{"formula": "Ni2Al3", "sg": "P-3m1", "case": "substitutional Ru impurity at the Ni site, rich limits set by the pure elements or spontaneous vacancies, ignoring other compounds", "xc": "optB86b-vdW on r2SCAN geometries", "remark": "not checked against measurements", "solution energy (Ni-rich, Ru from bulk Ru) [eV]": 0.57, "solution energy (Al-rich, Ru from bulk Ru) [eV]": -0.97}
{"formula": "amorphous gallium zinc oxide with an atomic Ga:Zn ratio of 2:1", "case": "Zn atom (bonded to 4 O; 3.66 Å from the defect) at an O vacancy holding one H (charge +1; as H on metal; the missing O was bonded to 2 Ga and 1 Zn; nearest metals Ga at 1.6 Å, Zn at 1.9 Å, Ga at 2.1 Å, Zn at 3.4 Å and Zn at 3.7 Å)", "xc": "LAK on r2SCAN geometries", "remark": "such values missed their lab check; a learned potential made the glass", "quadrupole coupling C_Q of ⁶⁷Zn [MHz]": 30.5}